Computed values

[r²SCAN+DMFT at 600 K with a fixed double counting, paramagnetic] orthorhombic CuNiGaS₃ (No. 20), double counting: fixed, bands: r2scan, kelvin: 600: DMFT bandgap Eg in the PM phase = 0.0 eV, largest screened local moment along one axis from paramagnetic DMFT = 0.47 μB, largest unscreened (instantaneous) local moment along one axis within DMFT = 1.11 μB
[PBEsol+DMFT at 600 K with a fixed double counting, paramagnetic] orthorhombic Cr₃GeC (No. 63), double counting: fixed, bands: pbesol, kelvin: 600: DMFT bandgap Eg in the PM phase = 0.0 eV, DMFT mass renormalization = 2.10, DMFT electronic specific heat coefficient per formula unit = 32.4 mJ/(mol K²), largest screened local moment along one axis from paramagnetic DMFT = 1.20 μB, largest unscreened (instantaneous) local moment along one axis within DMFT = 2.32 μB
[r²SCAN+DMFT at 600 K with a fixed double counting, paramagnetic] cubic Mn₃Si (No. 221), double counting: fixed, kelvin: 600: DMFT bandgap Eg in the PM phase = 0.0 eV, largest unscreened (instantaneous) local moment along one axis within DMFT = 2.58 μB; vs measured: Mn3Si (Fm-3m): band gap = 0 eV (metallic, no gap)
[r²SCAN+DMFT at 600 K with J = 1 eV and a fixed double counting, paramagnetic] CoNi5 (P-62m), j: 1.0, double counting: fixed, bands: r2scan, kelvin: 600: DMFT bandgap Eg in the PM phase = 0.0 eV, largest screened local moment along one axis from paramagnetic DMFT = 1.27 μB, largest unscreened (instantaneous) local moment along one axis within DMFT = 1.75 μB
[r²SCAN+DMFT at 600 K with a fixed double counting, paramagnetic] tetragonal Zr₃Ti₂Fe₂Pd₄Sn₅ (No. 137), double counting: fixed, bands: r2scan, kelvin: 600: DMFT bandgap Eg in the PM phase = 0.0 eV
[r²SCAN+DMFT at 600 K, paramagnetic] orthorhombic Na₂MnN₂ (No. 72), double counting: following, bands: r2scan, kelvin: 600: DMFT bandgap Eg in the PM phase = 0.0 eV, DMFT mass renormalization = 1.40, DMFT electronic specific heat coefficient per formula unit = 7.3 mJ/(mol K²), largest screened local moment along one axis from paramagnetic DMFT = 0.30 μB, largest unscreened (instantaneous) local moment along one axis within DMFT = 1.83 μB
[r²SCAN+DMFT at 600 K with J = 0.6 eV and a fixed double counting, paramagnetic] hexagonal Cr₃Fe₃Si₂P (No. 189), j: 0.6, double counting: fixed, bands: r2scan, kelvin: 600: DMFT bandgap Eg in the PM phase = 0.0 eV, largest screened local moment along one axis from paramagnetic DMFT = 1.13 μB, largest unscreened (instantaneous) local moment along one axis within DMFT = 2.18 μB
[PBEsol+DMFT at 600 K with a fixed double counting, paramagnetic] Co5AlSi2 (P4/mmm): DMFT bandgap Eg in the PM phase = 0.0 eV, largest unscreened (instantaneous) local moment along one axis within DMFT = 1.79 μB, largest screened local moment along one axis from paramagnetic DMFT = 1.50 μB
[r²SCAN+DMFT at 600 K with a fixed double counting, paramagnetic] cubic ZrTa₃Mn₄ (No. 229), double counting: fixed, bands: r2scan, kelvin: 600: DMFT bandgap Eg in the PM phase = 0.0 eV
[PBEsol+DMFT at 600 K with a fixed double counting, paramagnetic] cubic Li₃MgNiZn₃P₄ (No. 215), double counting: fixed, kelvin: 600: DMFT bandgap Eg in the PM phase = 0.5 eV, largest screened local moment along one axis from paramagnetic DMFT = 0.80 μB, largest unscreened (instantaneous) local moment along one axis within DMFT = 1.03 μB
[PBEsol+DMFT at 600 K with a fixed double counting, paramagnetic] tetragonal Ti₅Co₅Sn₂C₃ (No. 139), double counting: fixed, bands: pbesol, kelvin: 600: DMFT bandgap Eg in the PM phase = 0.0 eV, DMFT mass renormalization = 1.91, DMFT electronic specific heat coefficient per formula unit = 78.7 mJ/(mol K²), largest screened local moment along one axis from paramagnetic DMFT = 0.62 μB, largest unscreened (instantaneous) local moment along one axis within DMFT = 1.60 μB
[PBEsol+DMFT at 600 K with a fixed double counting, paramagnetic] orthorhombic ThFe₂SnC (No. 63), double counting: fixed, bands: pbesol, kelvin: 600: DMFT bandgap Eg in the PM phase = 0.0 eV, DMFT mass renormalization = 2.20, DMFT electronic specific heat coefficient per formula unit = 29.1 mJ/(mol K²), largest screened local moment along one axis from paramagnetic DMFT = 0.90 μB, largest unscreened (instantaneous) local moment along one axis within DMFT = 1.99 μB
[PBEsol+DMFT at 300 K with a fixed double counting, paramagnetic] hexagonal Ti₆Mo₂Mn₁₁ (No. 187), double counting: fixed, bands: pbesol, kelvin: 300: DMFT bandgap Eg in the PM phase = 0.0 eV, DMFT mass renormalization = 1.94, DMFT electronic specific heat coefficient per formula unit = 179.4 mJ/(mol K²), largest screened local moment along one axis from paramagnetic DMFT = 0.61 μB, largest unscreened (instantaneous) local moment along one axis within DMFT = 2.25 μB
[PBEsol+DMFT at 600 K with a fixed double counting, paramagnetic] cubic La₂₁Fe₈C₁₂Sb₇ (No. 225), double counting: fixed, bands: pbesol, kelvin: 600: DMFT bandgap Eg in the PM phase = 0.0 eV, DMFT mass renormalization = 1.22, DMFT electronic specific heat coefficient per formula unit = 74.9 mJ/(mol K²), largest screened local moment along one axis from paramagnetic DMFT = 0.53 μB, largest unscreened (instantaneous) local moment along one axis within DMFT = 1.90 μB
[r²SCAN+DMFT at 600 K with a fixed double counting, paramagnetic] tetragonal Ti₅Mn₄Al (No. 123), double counting: fixed, bands: r2scan, kelvin: 600: DMFT bandgap Eg in the PM phase = 0.0 eV, DMFT mass renormalization = 1.29, largest screened local moment along one axis from paramagnetic DMFT = 0.37 μB, largest unscreened (instantaneous) local moment along one axis within DMFT = 1.85 μB
[r²SCAN+DMFT at 600 K with a fixed double counting, paramagnetic] cubic LiMn₃Te₄ (No. 221), double counting: fixed, bands: r2scan, kelvin: 600: DMFT bandgap Eg in the PM phase = 0.0 eV, largest screened local moment along one axis from paramagnetic DMFT = 4.26 μB, largest unscreened (instantaneous) local moment along one axis within DMFT = 4.33 μB